Simulation summary

## amorphous InGaZnO4 of low density (5.53 g/cm³), Zn atom (bonded to 4 O; 3.83 Å from the defect) at interstitial H (charge -1; as H on metal; nearest metals Ga at 1.7 Å, Ga at 2.0 Å, Zn at 2.9 Å, Ga at 2.9 Å and Ga at 3.4 Å)
r2SCAN meta-GGA results
remark: not checked against measurements; a learned potential made the glass; usually not the lowest form at this charge; includes a lasting rearrangement of the glass; without the cell's charged background, about 0.2 eV higher per unit of positive charge; with the core hole its sign may differ
initial-state Zn 1s binding-energy shift (relative to its element's mean in the defect-free film): 0.22 eV
initial-state Zn 1s binding-energy shift (relative to the same atom without the defect): -0.06 eV